gaseous IrBr4, name: iridium tetrabromide; ωB97X-D3(BJ) (remark: a ground state's spin is unsure); Ir-Br distance (center to ligand) 2.332 Å; smallest Br-Ir-Br angle 93 degrees; largest Br-Ir-Br angle 119 degrees